Calculated properties

1. adsorbate-free Mo(110), loss peak (mostly the umbrella of CH3 bonded to O) in the infrared difference spectrum (after less before, reacting groups only, field normal to the surface, 20 cm-1 line width) of the step OMe* → O* + CH3* (earlier: OMe is adsorbed alone), A_cell = 1.1 nm²: r²SCAN+rVV10 (remark: not checked against measurements; the product may have lower forms) equivalent single-line IR intensity of the bleach (peak-height basis, per cell) 3.9 km/mol
2. otherwise H-covered Si(110), loss peak (mostly the Ge-H stretch of GeH bonded to Ge and two Si) in the infrared difference spectrum (after less before, reacting groups only, field normal to the surface, 20 cm-1 line width) of the step CH3* + H* → CH4(g) (at two bonded surface atoms (Ge-CH3 and Ge-H)), 1.3 nm² cell: r²SCAN+rVV10 (remark: not checked against measurements; the product may have lower forms) equivalent single-line IR intensity of the bleach (peak-height basis, per cell) 17 km/mol
3. diamond(111), with one H on each top C atom, loss peak (mostly the C-H stretch of CH bonded to three C) in the infrared difference spectrum (after less before, reacting groups only, field normal to the surface, 20 cm-1 line width) of the step C-H* + Hf(NMe2)4 → C-Hf(NMe2)3* + HNMe2, 0.9 nm² cell: r²SCAN+rVV10 (remark: not checked against measurements; the product may have lower forms) equivalent single-line IR intensity of the bleach (peak-height basis, per cell) 54 km/mol